DFT results

Within HSE12, SiVZr (#129) (at the lattice parameters of NbVSi) is found to have an average DOS within approximately ±0.2 eV of the Fermi level of 0.308 states/eV per atom. PdPtSb₂ (#164) was studied in DFT-r2SCAN, where its length of lattice vector a equals 4.127 angstrom, its cell parameter along the c axis equals 5.637 angstrom, its volumetric mass density equals 10.88 g/cc, its average nearest-neighbour interatomic distance equals 2.756 angstrom and its average distance from Pd to its 8 nearest neighbors equals 2.800 angstrom. Within r2SCAN+D3(BJ), BiLiOSe (#129) is found to have a volume per atom of 17 Å³/atom. HfSr₂Te₄ (#55) was studied in r2SCAN+D3(BJ), where its directional harmonic mean hole mass ⟨1/mh*⟩⁻¹ equals 0.395 mₑ.